DFT results

At the HSE06 level, LaTaO4 [Cmc21] shows a calculated energy band gap of 5.06 eV.

According to HSE06, CsCaAlTe$_3$ [Cmcm] has a calculated energy band gap of 2.01 eV.

At the HSE06 level, PrPaO4 [I41/amd] (remark: 4f levels left out) shows a calculated energy band gap of 4.38 eV.

At the HSE06 level, monoclinic Ag$_3$VO$_4$ shows a calculated energy band gap of 1.98 eV.

At the r2SCAN level, μ-Ta$_7$Fe$_6$ shows a calculated energy band gap of 0.00 eV.

At the HSE06 level, KPtGa2 [P-3m1] shows a calculated energy band gap of 0.00 eV.

According to HSE06+D3, Bi$_2$O(SeO$_3$)(SeO$_4$) [P$\bar{1}$] has a calculated energy band gap of 4.15 eV.

According to HSE06, Sm$_4$(HO$_2$)(SeO$_4$)$_4$(OH)$_3$ [P1] (remark: 4f levels left out) has a calculated energy band gap of 4.46 eV.